Task: estimate the r2SCAN+rVV10 result for a neutral Cr vacancy (site 3 of 3) in CrHfCN in P3m1 (48-atom cell).
Answer: mean density of states in a window of roughly ±0.4 eV centred on EF 0.237 states/eV per atom, spin polarization near EF 66.88 %, net spin magnetic moment per cell 27.77 μB and maximum atom-resolved spin moment 2.570 μB

Q: What does GGA-PBEsol give for Mo₂CoNi in #139?
A: The softest optical mode frequency at q = 0 (negative if unstable) is 177.9 1/cm.

Task: estimate the r²SCAN result for RuGaF₆ in #148.
Answer: a-axis length 4.955 angstrom and lattice parameter c 13.42 angstrom

Task: estimate the PET-OMAD-S (machine-learned potential) result for La₂YSbP in #26.
Answer: incompressibility 60 GPa